amorphous InGaZnO4, Zn atom (bonded to 4 O; to 5 O without the defect; 2.19 Å from the defect) at an O vacancy holding one H (charge -1; as H on metal; the missing O was bonded to 2 In and 2 Zn; nearest metals Zn at 1.6 Å, Zn at 2.2 Å, In at 2.3 Å, In at 2.6 Å and Zn at 3.1 Å)
functional: DFT (r2SCAN)
remark: such values missed their lab check; a learned potential made the glass; it may ionize in a larger cell; metals trap two of the electrons, and in HSE06 such forms are almost never as stable as charge +1; includes a lasting rearrangement of the glass
⁶⁷Zn C_Q: 19.2 MHz
quadrupole asymmetry parameter η: 0.39

Mo (Im-3m, cubic), interstitial H paired with interstitial N, 108-site cell, d(H–N) = 3.22 Å, 1 host neighbor in common, CN(H–Mo) = 4, CN(N–Mo) = 6
functional: PBEsol on rescaled r²SCAN geometries
remark: not checked against measurements; the interaction reaches far, so further shells and periodic images may matter
binding energy E_b (positive values indicate an attractive interaction): 0.051 eV

elementary step C2H4* → CH2CH* + H* on the Ru/Si-terminated (110) surface of RuSi in the CsCl structure type
functional: r²SCAN+rVV10//rev-vdW-DF2
remark: not checked against measurements
Δ_rE for separately adsorbed species: 0.23 eV

alpha-quartz SiO2 (P3221), Nb on Si's site, charge -1, spin 1, about C2 symmetry, nucleus: O with 1 Si at 1.58 Å and 1 Nb at 1.97 Å, 1.97 Å from the atom with the most spin, mean of 2 alike
functional: hybrid DFT (HSE06)
spin-up minus spin-down p occupation in the atom's PAW sphere: 0.018 electrons

CCHCHCHCO adsorbed on the Pt(111) surface
functional: rev-vdW-DF2
sum of net atomic Bader charges over the adsorbate: -0.15 e
ΔΦ (after minus before adsorption) at one adsorbate per 1.29 nm²: -0.49 eV
highest harmonic vibrational frequency of the adsorbate: 3055 1/cm

Si(111), with one H on each top Si atom, etch step (*Si)SiHCl2 + H2O(g) → *SiH + SiHCl2(OH)(g) (H2O breaking the last Si-Si back bond), 1.15 nm² cell
functional: rev-vdW-DF2//r²SCAN+rVV10
remark: r2SCAN+rVV10 missed its lab check on barriers
activation energy E_a with respect to the adsorbed reactant state: 1.44 eV
transition state energy E_TS referenced to the free reactants: 1.25 eV
reverse barrier from the adsorbed products: 2.04 eV
overall barrier height (greatest energy of any state above any preceding one, desorption steps included): 1.44 eV

beta-Si3N4 (P63/m), interstitial H, charge 0, spin 1/2, about C3h symmetry, nucleus: H with 3 N at 2.43 to 2.44 Å and 3 Si at 2.68 to 2.69 Å, part of the defect and with the most spin
functional: PBEsol on HSE06 geometries
remark: this charge is never the stable one
isotropic component of the ¹H hyperfine tensor: 1251 MHz
¹H anisotropic hyperfine constant b (A∥ = a + 2b): 1.02 MHz
N↑ − N↓ in the atom's Voronoi cell: 0.765 electrons

Hf0.5Zr0.5O2/SiO2 on Si(001), O atom (bonded to 2 Si at 1.65 to 1.66 Å with an angle of 145°; 1.7 Å from the defect's centre; 0.1 Å into the Si from the Si/SiO2 interface at the channel's upper face) at a Si dangling bond (backed by two Si and one O) (charge 0; spin moment 1 μB; 0.6 Å into the Si from the Si/SiO2 interface at the channel's upper face) in a stack
functional: r²SCAN ΔSCF on HSE06 geometries
remark: atoms' shifts narrowly missed their lab check; one small model of the interface; the mean of any spin-split line; includes this model's interface dipole
O 1s XPS peak shift on the binding-energy scale, measured from the mean position inside the defect-free amorphous SiO2 covering the top of the channel: -1.13 eV

V_O filled by one H in amorphous Ga-Zn-O, Ga:Zn = 5:1, H attached to both Ga (1.74 Å) and Zn (1.74 Å), 2.52 Å from the closest O, charge state q = 0
functional: DFT (r2SCAN)
remark: a learned potential made the glass
net atomic charge of H from Bader analysis: -0.49 e

SiH2CH2CHCH2* → CH2CHCH2* + SiH2* step on the Si-terminated PtSi(011) surface, indexed with b < a < c
functional: harmonic transition-state theory on optB88-vdW//rev-vdW-DF2
remark: the same calculation in rev-vdW-DF2 missed its lab check on barriers
log10(k_1/s⁻¹), forward step, T = 200 °C: 5.9
log10(k_1/s⁻¹), forward step, T = 300 °C: 7.4
log10(k_1/s⁻¹), forward step, T = 400 °C: 8.4
log10 k_b (s⁻¹ per site, unit coverages) at 300 °C: 8.7

bare Ru(0001), ordered monolayer of the thiol C11H22S (R-SH → RS* + ½ H2, R = undec-10-enyl), 5.29 molecules per nm², 1 per cell
functional: rev-vdW-DF2
remark: this kind of calculation missed its lab check; such tilts were far too large
chain tilt angle from the surface normal: 7 deg

non-crystalline HfO2 carrying 6.7 OH per nm² of surface, surface O atom (bonded to 3 Hf; 3.9 Å below the adsorbate-free surface's top heavy atom) beside intact adsorbed ZrCp(NMe2)3, θ = 0.84 nm⁻²
functional: HSE06 ΔSCF on r²SCAN+rVV10 geometries
remark: its lab check passed, but had no case like this; one small patch, and a learned potential made the glass; a bond of the surface opens
binding energy E_b of the oxygen 1s level with respect to the vacuum level of the surface without adsorbates (calibrated to one measured line): 534.24 eV
ΔE_B(O 1s) relative to the substrate line: -0.11 eV

elementary step C2H2* → 2CH* on the Ir(211) surface
functional: harmonic transition-state theory on RPBE//rev-vdW-DF2
log10(k_1/s⁻¹), forward step, T = 200 °C: 2.3
log10(k_1/s⁻¹), forward step, T = 300 °C: 4.2
log10(k_1/s⁻¹), forward step, T = 400 °C: 5.6
log10 k_b (s⁻¹ per site, unit coverages) at 300 °C: 0.5
log10 of the reactive uptake coefficient per gas-surface collision at T = 300 °C: 0.0

SiH4* dissociation into SiH3* and H* on the Si-terminated (112) surface of tetragonal MoSi2 with 14.5 preadsorbed F atoms per nm², simulation cell of 1.24 nm² in the surface plane
functional: harmonic transition-state theory on RPBE//rev-vdW-DF2
remark: the surface itself rearranges; the layer has a lower arrangement that the search missed; the barrier may be too high, as the path starts above the reactants' lowest state; the saddle has no imaginary mode on a rigid slab; the layer rearranges into a higher form than its reference, and a lower one may exist; may include a further rebuilding of the surface; the reactant is unbound in this method, so this means little
log10(k_1/s⁻¹), forward step, T = 200 °C: -8.1
log10(k_1/s⁻¹), forward step, T = 300 °C: -4.8
log10(k_1/s⁻¹), forward step, T = 400 °C: -2.5

C at the Σ3 (111)[1-10] symmetric tilt grain boundary (coherent twin) in fcc Cu, interstitial, 6.02 solute atoms per nm²
functional: LAK + Landauer transport
remark: the same calculation in r2SCAN missed its lab check on pure metals' clean boundaries; the solute hardly binds there; the solute's site lies off the boundary plane
solute contribution to the specific grain boundary resistance: 0.523 fΩ m²
specific resistance: 0.550 fΩ m²
average reflection probability R: 38.0 %
areal Landauer conductance: 0.6906 ×10¹⁵ S/m²

isolated neutral Li–V atom pair, lowest electronic state identified
functional: scalar-relativistic r²SCAN
ε_HOMO(R = 0.3 Å): -2.45 eV
ε_HOMO(R = 0.35 Å): -4.65 eV
ε_HOMO(R = 0.4 Å): -4.72 eV
ε_HOMO(R = 0.45 Å): -4.87 eV
ε_HOMO(R = 0.5 Å): -5.07 eV
ε_HOMO(R = 0.6 Å): -5.27 eV

dissociative electron ionisation of an isolated WF4Cl molecule giving neutral WF4, Cl⁺ and 2 outgoing electrons
functional: ωB97M-V//ωB97X-D3(BJ)
remark: not checked against measurements
thermochemical onset at 0 K: 16.15 eV